Calculated properties

When aqueous [Cu(HO2)(H2O)5]²⁺ (octahedral, triplet, ligand bound by 1 OH, protonated at coordinated O; ligand, in any protonation state: peroxide) is calculated with B3LYP-D4/C-PCM with no outer waters (remark: a ligand is largely a radical, so the oxidation state is only formal), the r(O–H) for the most positive H is 0.985 Å, the zero point energy EZP is 365.5 kJ mol⁻¹ and the Cu coordination number is 6. When Si3H8/PtSi(011) (b < a < c setting, Si-terminated) with 15.8 Si/nm² preadsorbed (A = 1.58 nm²) is calculated with rev-vdW-DF2 (remark: the search may have missed a lower arrangement of the layer), the longest Si-H bond length in the adsorbate is 1.50 Å and the adsorbate Si–Si bond length is 2.35 Å. We ran r2SCAN ΔSCF on r2SCAN+rVV10 geometries on a surface N atom (bonded to 2 H, and to O of the adsorbate; accepting an H bond from N, donating an H bond to N; 0.4 Å above the adsorbate-free surface's top heavy atom) beside reacted atomic O (turned into H2NO (with NH2 from the slab, on Si)) on (101) surface of α-cristobalite SiO2 with NH2 at a coverage of 4.9 nm⁻² (coverage 0.61 × 10¹⁴ cm⁻²) (remark: its lab check passed, but had no case like this; one of several forms of this termination; the surface is metastable, as it has a lower form; other products may be lower) and found that its N 1s core-level binding energy (CLBE, from the surface's pre-adsorption vacuum level, aligned to one measured peak) is 404.90 eV. When the reaction Zr(C2H5)Br3* → Zr(C2H4)Br3* + H* on Al-terminated D023-ZrAl3(110) is calculated with RPBE//rev-vdW-DF2 (remark: the barrier may be too low, as DFT didn't follow the whole path), the ETS − EIS, with the adsorbed reactant as initial state is 0.64 eV. We ran DFT (PBEsol) on Be in P6_3/mmc (under uniaxial tension along [2-1-10], all other stress components relaxed) (remark: not checked against measurements) and found that its engineering strain corresponding to the ideal tensile strength is 13.2 %. We ran PBEsol on rescaled r2SCAN geometries on Cl trapped at a vacancy of Ti in TiC in Fm-3m (remark: not checked against measurements; the lowest interstitial has a host atom off its site, which may take a high barrier to reach; the lone vacancy reconstructs, with host C displaced off the lattice sites) and found that its log10 of the vacancy concentration per host atom required to trap 50% of the Cl at 100 °C is -51.3, its log10 of the vacancy concentration per host atom required to trap 50% of the Cl at 400 °C is -28.1 and its log10 of the vacancy concentration per host atom required to trap 50% of the Cl at 800 °C is -17.3. When an O atom (bonded to 1 In, 1 Ga and 2 Zn; 2.84 Å from the defect) at an O vacancy holding one H (charge +1; as H on metal; the missing O was bonded to 3 In and 1 Zn; nearest metals In at 2.0 Å, Zn at 2.0 Å, In at 2.3 Å, In at 2.4 Å and Ga at 3.2 Å) in amorphous oxide with a metal composition of In:Ga:Zn = 2:1:1 is calculated with LAK on r2SCAN geometries (remark: such values missed their lab check; a learned potential made the glass), the ¹⁷O quadrupolar coupling constant C_Q is 3.93 MHz. We ran PBE0-D3(BJ)/SMD//B3LYP-D4 on the cleavage of the Si–O bond by HF in water for the Si(OH)3-OSi(OH)3 cluster model of SiO2 (microsolvated by 6 extra waters, 1 mol/L etchant, associative route) (remark: this method missed its lab check) and found that its ΔGPC relative to isolated reactants (T = 25 °C) is -6.3 kJ mol⁻¹. When Hf solute at the Σ17 (530)[001] symmetrical tilt GB in bcc Mo (one impurity atom per 0.87 nm²) is calculated with r2SCAN meta-GGA (remark: not checked against measurements), the free-surface segregation energy, ΔE_seg^FS, relative to substitutional solute in bulk Mo, with the solute where cleavage leaves it (negative = segregation favored) is -0.52 eV. When AlCl adsorbed on Al/Rh-terminated RhAl(110) precovered with 4.9 AlCl per nm² (1.01 nm² cell) is calculated with rev-vdW-DF2, the shortest Al-Rh distance (adsorbate Al, surface Rh) is 2.36 Å, the shortest Al_ads–Al_surf distance is 2.89 Å and the r(Al–Cl) within the adsorbate is 2.12 Å. When reacted HBr (split into Br (with no bond to the surface) and H (on N)) on NH2/H-terminated AlN(10-10) (one NH2 on each top-layer Al, one H on each top-layer N) (coverage 1.08 × 10¹⁴ cm⁻²) is calculated with r2SCAN on r2SCAN+rVV10 geometries (remark: other products may be lower), the change in vacuum level on adsorption (after minus before) is 1.16 eV. We ran r2SCAN+rVV10 on rev-vdW-DF2 geometries on an ordered monolayer of the phosphonic acid C12H24F3O3P (R-PO(OH)2 → RPO3H* + H*, R = 12,12,12-trifluorododecyl, H* on a surface anion) on unpassivated (110) face of rutile-structured TiO2 (remark: this kind of calculation missed its lab check; sensitive to the slab's thickness; at one density or more, not every molecule is bonded to the surface; at one density or more, protons moved, so the layer isn't quite the equation's product) and found that its optimal packing density among 2.61, 3.49 and 3.92 (lowest energy per molecule) is 2.61 molecules/nm². When a Si atom (in Cl3Si; bonded to 3 Cl, and to P of the surface) of the adsorbed product of the step Si2Cl6 → SiCl3* + SiCl3* (SiCl3 = trichlorosilyl) on bare InP(110) (coverage 0.68 per nm²) is calculated with PBEsol ΔSCF on r2SCAN+rVV10 geometries (remark: not checked against measurements; the product may have lower forms), the Si 2p3/2 core-electron binding energy shift (ΔCEBE) relative to Si bound to 3 Cl and Si in an isolated Si2Cl6 molecule is -1.37 eV. We ran r2SCAN+rVV10 on rescaled r2SCAN geometries on interstitial Ar in Ru2Al3 in I4/mmm (under 1 bar of Ar, if no compound forms) (remark: not checked against measurements; the small cell strains the interstitial, raising its energy) and found that its log₁₀ ceq (dissolved Ar atoms per host atom, T = 100 °C) is -156.3, its log₁₀ ceq (dissolved Ar atoms per host atom, T = 400 °C) is -89.9 and its log₁₀ ceq (dissolved Ar atoms per host atom, T = 800 °C) is -59.1. When a Zn atom (bonded to 4 O at 1.93 to 2.05 Å) in amorphous oxide with a metal composition of In:Ga:Zn = 1:1:4 (quenched, defect-free, sample ID 5) is calculated with HSE06 on r2SCAN geometries (remark: such values missed their lab check; a learned potential made the glass), the ⁶⁷Zn quadrupolar coupling constant C_Q is 25.9 MHz. We ran ωB97M-V/C-PCM//B3LYP-D4 on Si-Si back-bond oxidation of edge SiH(OH)-Si on an H-saturated Si10 cluster mimicking a (100) silicon face, by peroxyacetic acid and HF in water (stepwise oxidation, alternative to the lowest path found, 3 added explicit waters, 1 M preassembled etchant) (remark: this method missed its lab check) and found that its Gibbs free energy of activation ΔG‡ at 25 °C for the greatest climb from the reactants or any previously reached minimum is 86.3 kJ mol⁻¹. When an ordered monolayer of the alcohol C12H26O (R-OH → RO* + ½ H2, R = dodecyl) on unmodified tantalum (110) (2-molecule cell, 5.21 molecules/nm²) is calculated with optB88-vdW on rev-vdW-DF2 geometries (remark: this kind of calculation missed its lab check; such changes were mostly too negative; noisy by about 0.05 eV), the ΔΦ is -2.51 eV. We ran HSE06 hybrid DFT on H interstitial near the o-HfO2(100)/a-SiO2 interface (d = 0.7 Å from interface 1 into a-SiO2, bonding: 1 O (q = +1), 1 Si (q = -1)) (remark: one site in one model; a metastable level; this method missed its lab check) and found that its vertical charge transition level (0 → -1, at the charge-0 geometry) above the valence band edge of orthorhombic HfO2 is 2.79 eV, its structural relaxation energy after vertical charging, q = 0 to q = -1 is 1.84 eV and its configuration coordinate displacement ΔQ for the 0/-1 transition is 4.1 amu^½ Å. When the aqueous cleavage of the Si-Ge bond of Si(OH)3-Ge(SiH3)3 (a cluster model of SiGe) by HF2⁻ (3 further explicit waters, etchant at 1 mol/L, associative path) is calculated with r2SCAN-D4/SMD//B3LYP-D4 (remark: this method missed its lab check), the Gibbs free energy of association of the separated reactants into the reactant complex at 25 °C is 1.1 kJ mol⁻¹, the G(TS1) − G(separated reactants) for Si–F bond formation with H transfer at 25 °C is 38.5 kJ mol⁻¹, the ΔG of the first intermediate (adduct) vs. separated reactants at 25 °C is 18.7 kJ mol⁻¹, the Gibbs free energy of the second intermediate (bond cleaved, new group on the central atom) relative to the separated reactants at 25 °C is -28.2 kJ mol⁻¹, the TS3 free energy referenced to the free reactants (H transfer, 25 °C) is -11.8 kJ mol⁻¹ and the ΔGPC relative to isolated reactants (T = 25 °C) is -91.1 kJ mol⁻¹. When the pre-reactive complex for gas-phase ligand exchange between Ir(CH2CHCH2)(CO)3 and Zn(C2H5)2 to form Ir(C2H5)(CO)3 and Zn(CH2CHCH2)(C2H5) (singlet spin state) is calculated with PW6B95-D3(BJ)//ωB97X-D3(BJ) (remark: not checked against measurements), the relative enthalpy at 298 K (vs. separated reactants) is -19.2 kJ mol⁻¹. When the band of the rock of CH3 bonded to N (mixed with the antisymmetric N-C stretch of CH3 bonded to N; the 3rd highest in wavenumber of 3 such; one mode per cell) at the reacting site after the step SiMe3(NMe2) → SiMe3* + NMe2* on (-111)-oriented monoclinic ZrO2 with a bare surface (simulation cell of 1.3 nm²) is calculated with r2SCAN+rVV10 (remark: such values missed their lab check in r2SCAN+rVV10; the product may have lower forms), the harmonic vibrational wavenumber ν̃ is 1042 cm^-1 and the harmonic wavenumber after deuteration (H → D) is 820 cm^-1. We ran HSE06 hybrid DFT on the divacancy (V_Ge–V_Ge) in Ge (net magnetization 2 μB (q = -2), 1 μB (q = -3)) (remark: the spin is unsure; a lower electronic state was found; less sure for a partly filled level; from an extrapolated curve; such barriers missed their lab check, and real ones can be far lower) and found that its ΔEb for electron capture, q = -2 (classical, from potential energy curves along the configuration coordinate) is 0.23 eV and its classical barrier for hole capture at charge state -3 (configuration-coordinate diagram) is 1.25 eV. When the etch reaction CdF2(s) + 2 HBr(g) → CdBr2(g) + 2 HF(g) of bulk CdF2 in Fm-3m is calculated with ωB97M-V//r2SCAN+rVV10 (remark: only r2SCAN+rVV10 has a lab check's verdict), the ΔE_overall per atom removed is 0.97 eV. When La_Si near the SiO2/Si3N4 interface (site with 1 N and 3 O neighbors in amorphous SiO2, 1.8 Å away from interface 2) is calculated with HISS (remark: one site in one model; the same calculation in HSE06 missed its lab check), the Et − Ev (0/-1), a-Si3N4 is 0.87 eV. When gaseous BMe2(NC4H8) (name: dimethyl(pyrrolidino)borane) is calculated with G0W0@ωB97X-D3(BJ)//ωB97X-D3(BJ), the binding energy of occupied level 1 counted down from the HOMO, degenerate levels counted once is 9.0 eV, the binding energy of occupied level 2 counted down from the HOMO, degenerate levels counted once is 10.7 eV, the binding energy of occupied level 3 counted down from the HOMO, degenerate levels counted once is 11.9 eV, the binding energy of occupied level 4 counted down from the HOMO, degenerate levels counted once is 12.1 eV, the binding energy of occupied level 5 counted down from the HOMO, degenerate levels counted once is 12.3 eV and the binding energy of occupied level 6 counted down from the HOMO, degenerate levels counted once is 13.2 eV. We ran DFT (PBEsol) on Pd5 adsorbed on clean wurtzite ZnO(10-10) (not reacted with the substrate) (remark: the same calculation in r2SCAN+rVV10 missed its lab check; the flat form isn't level) and found that its ΔE(upright or heaped − flat-lying) is -0.06 eV. We ran r2SCAN meta-GGA on cadmium hopping between interstitial positions in TiB2 in P6/mmm (remark: not checked against measurements; may not be converged with the cell's size) and found that its dissolution energy of Cd at the rate-limiting saddle point (reference: bulk cadmium) is 15.81 eV. We ran HSE06 hybrid DFT on the niobium–silicon complex (Nb_Hf–Si_Hf) in monoclinic HfO2 in P2_1/c (total magnetic moment 2 μB for q = -1 and 1 μB for q = -2, metastable configuration at q = -2) (remark: such energies were too low in their lab check) and found that its vertical electron photoionization energy of the defect in charge state -2 is 1.17 eV. We ran r2SCAN + Kubo-Greenwood on PBEsol geometries on randomly distributed Ag_Ni substitutional defects in NiSi in Pnma (12.0 defects per 100 lattice sites, i.e. 24% of the Ni sublattice, static lattice, directionally averaged) and found that its ρ_res is 21.8 μΩ-cm and its residual electrical resistivity normalized by defect concentration is 1.8 μΩ cm per % of sites. When cation-codoped polar orthorhombic HfO2 containing Sc (12.5% of cation sites) and W (6.25% of cation sites) (σ = 0, Hf26Sc4W2O64 SQS (one configuration), homogeneous P reversal through P4_2/nmc) is calculated with r2SCAN meta-GGA (remark: the same calculation in r2SCAN+rVV10 missed its lab check; the tetragonal structure is distorted; real films switch at far lower fields), the Ec (intrinsic, max. path slope, forward) is 14.8 MV/cm and the intrinsic coercive field from the maximum slope of the switching path, backward is 12.7 MV/cm. When a substitutional molybdenum impurity at the Σ5 (210)[001] symmetric tilt grain boundary in face-centered cubic copper (GB coverage: 1 Mo/(0.14 nm²), loading: tension along the GB normal, T: 0 K, lateral lattice: fixed, bicrystal: 30 sites, min. width: 3.6 Å, GB spacing: 12 Å) is calculated with r2SCAN meta-GGA, the largest atomic magnetic moment (at the highest normal stress) is 2.8 μB. When the gas-phase protolysis Si(OCH3)(OH)3 + H2O → Si(OH)4 + CH3OH is calculated with transition-state theory with Eckart tunneling on PBE0-D3(BJ)//ωB97X-D3(BJ) (remark: the same calculation in ωB97M-V missed its lab check on rates), the log₁₀ of the second-order rate constant (cm³ molecule⁻¹ s⁻¹) in the infinite-pressure limit at 100 °C is -25.0, the log₁₀ of the second-order rate constant (cm³ molecule⁻¹ s⁻¹) in the infinite-pressure limit at 200 °C is -22.8, the log₁₀ of the second-order rate constant (cm³ molecule⁻¹ s⁻¹) in the infinite-pressure limit at 300 °C is -21.4 and the log₁₀ of the second-order rate constant (cm³ molecule⁻¹ s⁻¹) in the infinite-pressure limit at 400 °C is -20.4.